First-principles data

Formula & Symmetry & System & Functional & Remark & ⁶⁹Ga A-tensor eigenvalue of least magnitude [MHz] & ⁶⁹Ga principal hyperfine coupling constant (second largest in magnitude) [MHz] & Largest-magnitude principal value of the ⁶⁹Ga hyperfine tensor [MHz] \\
\hline
wurtzite gallium(III) nitride & No. 186 & Cd-Mn pair (CdGa–MnGa), charge +1, spin 1, about Cs symmetry, nucleus: Ga with 4 N at 1.92 to 2.03 Å, 3.2 Å from the atom with the most spin, mean of 2 alike & hybrid DFT (HSE06) & the isotropic part lacks core polarization & 25.0 & 25.3 & 30.8 \\
beta-gallium(III) oxide & No. 12 & Pt substituting for Ga (PtGa), charge 0, spin 1/2, on the Ga site with 6 O at a mean 2.00 Å, about C1 symmetry, nucleus: Ga with 6 O at 1.94 to 2.06 Å, 3.1 Å from the atom with the most spin & hybrid DFT (HSE06) & the isotropic part lacks core polarization & -14.2 & -15.4 & -15.8 \\
zinc-blende gallium(III) arsenide & No. 216 & C-Ga pair (CAs–GaAs), charge 0, spin 1/2, about Cs symmetry, nucleus: Ga with 1 Ga at 2.38 Å and 3 As at 2.45 to 2.47 Å, 2.38 Å from the atom with the most spin & hybrid DFT (HSE06) & probably depends on the cell's size; rough, as it's sensitive to the k-mesh; the isotropic part lacks core polarization & -71.3 & -71.9 & -76.0 \\
zinc-blende GaP & F-43m & O on P's site next to interstitial H, charge +1, spin 1/2, about Cs symmetry, nucleus: Ga with 4 P at 2.35 to 2.36 Å, 3.73 Å from the atom with the most spin, mean of 2 alike & hybrid DFT (HSE06) & this charge is never the stable one; the isotropic part lacks core polarization & 67.6 & 69.1 & 83.6 \\